First-principles data

crystal & space group & case & functional & remark & result \\
\hline
C₁₅H₁₅NO₈ & P1̄ & Cl-for-O substitution (Cl_O), site 2i at 0.24 0.18 0.46 & r²SCAN+rVV10 with HSE06 band edges & - & zero-phonon line energy E_ZPL for capture of a hole by the defect with charge -1 2.41 eV; E_rel (h⁺ capture at q = -1) 0.85 eV; average phonon energy ⟨ħω⟩ for hole trapping at a defect of charge -1 65 meV; classical hole capture barrier (q = -1) 0.72 eV; peak photon energy emitted if hole capture by the -1 charge state is radiative 1.56 eV; spectral width of the emission at room temperature (h⁺ capture, initial q = -1) 0.60 eV \\
Na₂LiN₃H₆ & P4₂/m & missing Na atom (V_Na), site 2a at 0 0 0 & r²SCAN with HSE06 band edges & further charges may be stable & ZPL of the conduction-band-to-defect transition (initial charge state 0) 2.66 eV; lattice reorganization energy λ (e⁻ capture, initial q = 0) 1.28 eV; mean phonon energy of the q → q − 1 electron-capture transition with q = 0 56 meV; lower-bound estimate of the Huang–Rhys parameter S for electron trapping in charge state 0 22.8; classical CC-diagram barrier to nonradiative electron trapping by a defect of charge 0 0.37 eV; PL band maximum ħω_max for radiative capture of a CBM electron in charge state 0 1.38 eV \\